Computed values

Within LAK ΔSCF on r2SCAN geometries, a Zn atom (with a share of the trapped electrons; neighbours O at 1.95, 2.04 and 2.04 Å; nearest metal Ga at 2.55 Å; 1.67 Å from the defect) at an O vacancy (charge 0; the missing O was bonded to 1 Ga and 2 Zn; nearest metals Ga at 1.5 Å, Zn at 1.7 Å, Zn at 2.8 Å, In at 3.1 Å and Ga at 3.6 Å) in amorphous InGaZnO$_{4}$ with a low mass density of 4.75 g cm⁻³ (remark: not checked against measurements; a learned potential made the glass) is found to have a Zn 2p XPS binding energy shift vs. the mean over Zn atoms in the defect-free film of 0.04 eV.